r²SCAN+rVV10 run on AsH3 adsorbed on the clean AlN(10-10) surface, molecular adsorption, coverage 1.08 nm⁻² (remark: not checked against measurements; at best metastable, as a reacted form is lower in r2SCAN+rVV10) finished: adsorption energy, negative when adsorption is favourable = -0.95 eV
RPBE//rev-vdW-DF2 run on adsorbed TaI5 on the aluminum-terminated (110) surface of Al3Ta already bearing 3.6 CH3CH(CH2)CH3 per square nanometer, supercell area of 1.4 nm² (remark: the same calculation in rev-vdW-DF2 missed its lab check on clean surfaces; the layer rearranges into a higher form than its reference, and a lower one may exist) finished: surface binding energy of the adsorbate, E_b (negative if bound) = 1.38 eV
ωB97X-D3(BJ) run on reactant complex of the gas-phase protolysis Pt(MeCp)(CH3)(OH)2 + H2O → Pt(MeCp)(OH)3 + CH4, singlet state finished: H–C distance (bond formed in the reaction) = 4.13 Å, H-C MBO (bond formed on reaction) = 0.00
RPBE//rev-vdW-DF2 run on Si2H6 adsorbed on (112)-oriented, Si-terminated tetragonal WSi2 after predeposition of 14.5 Si atoms per nm², supercell area of 1.24 nm² (remark: the same calculation in rev-vdW-DF2 missed its lab check on clean surfaces; the surface itself rearranges; the layer rearranges into a lower form than its reference; an adsorbed state may be short-lived; the search may have missed a lower arrangement of the layer) finished: surface binding energy of the adsorbate, E_b (negative if bound) = 0.02 eV, adsorption energy penalty vs. the clean surface (positive = weaker binding) = -0.18 eV
r²SCAN on HSE06 geometries run on sapphire (Al2O3), rhodium interstitial defect, charge +1, spin 1, about S6 symmetry, nucleus: Rh with 6 O at 2.15 Å and 2 Al at 2.24 Å, part of the defect and with the most spin (remark: transition-metal guests' couplings missed their lab check; the orbital term is left out, and may be large) finished: ¹⁰³Rh isotropic hyperfine parameter a = 82.1 MHz, anisotropic ¹⁰³Rh hyperfine constant b (A∥ = a + 2b) = 2.68 MHz
r²SCAN with HSE06 band edges run on ordered In0.25Al0.75P (space group P-43m, no. 215), barium-for-aluminum substitution, ordered phase of the alloy, optimal growth conditions for incorporation, chemical potentials of -2.41 eV (Ba) and -1.19 eV (Al) relative to their elemental references (remark: not converged with the cell's size; not checked against measurements) finished: E_form at the VBM (q = +2) = 2.79 eV, E_form at the VBM (q = +1) = 3.11 eV, E_form at the VBM (q = -1) = 4.53 eV, formation energy (E_F = E_g/2) = 3.33 eV
PBEsol on HSE06 geometries run on monoclinic HfO2 (space group P21/c), N on O's site next to Sr on Hf's site, charge +2, spin 1/2, on the O site with 3 Hf at a mean 2.08 Å, about C1 symmetry, nucleus: Sr with 7 O at 2.27 to 3.03 Å and 1 N at 2.99 Å, part of the defect, 2.99 Å from the atom with the most spin finished: ⁸⁷Sr quadrupolar coupling constant C_Q = 130 MHz, atomic spin population (Voronoi partitioning) = 0.001 electrons
DFT (r2SCAN) run on wurtzite GaN co-doped with Mg (25% of cation sites) and Ge (25% of cation sites), stress-free, single Ga24Mg12Ge12N48 special quasirandom structure, collective polarization reversal through the hexagonal-BN-like intermediate (remark: not checked against measurements) finished: ferroelectric switching barrier = 386.6 meV per formula unit, energy of the polarization-reversed state with respect to the starting state, for a fixed dopant arrangement = 15.9 meV per formula unit, switched charge density along c divided by two (P_s) = 129.6 μC/cm²
DFT (r2SCAN) run on anion-site P-doped (2.08%) layered hexagonal GaN, constrained flat, Ga48PN47 supercell, cell shape and volume relaxed to zero stress (remark: not checked against measurements) finished: energy relative to the wurtzite phase = 497.1 meV per formula unit
r²SCAN on HSE06 geometries run on hafnon (HfSiO4), boron–vacancy defect pair (B_Si–v_O), charge +2, spin 1/2, about Cs symmetry, nucleus: O with 1 B at 1.34 Å and 2 Hf at 2.19 to 2.31 Å, 2.39 Å from the atom with the most spin, mean of 2 alike (remark: in a test radical the isotropic part was over 25% off the all-electron value) finished: isotropic hyperfine parameter a for ¹⁷O = -8.93 MHz, anisotropic ¹⁷O hyperfine coupling constant b (A∥ = a + 2b) = -14.7 MHz
DFT (r2SCAN) run on polar orthorhombic HfO2 (space group 29) with cation-site Eu at 18.8% and compensating O vacancies on 4.69% of the O sublattice, mechanically free, single Hf26Eu6O61 SQS, monodomain, long axis as 1, polarization as 3, sign of P taken from the fluorite reference (remark: not checked against measurements; the polar phase is strongly distorted; a more distorted form of the stress-free polar phase is lower) finished: C11 = 274 GPa, C22 = 355 GPa, C33 = 356 GPa, C23 = 131 GPa, C13 = 122 GPa, C12 = 107 GPa
hybrid DFT (HSE06) run on zircon (ZrSiO4), missing zirconium atom, charge -1, spin 1/2, about C1 symmetry, nucleus: Si with 4 O at 1.58 to 1.66 Å, 3.25 Å from the atom with the most spin (remark: this charge is never the stable one; the state is in doubt; the isotropic part lacks core polarization) finished: ²⁹Si isotropic hyperfine coupling constant = 0.68 MHz, anisotropic ²⁹Si hyperfine constant b (A∥ = a + 2b) = -0.36 MHz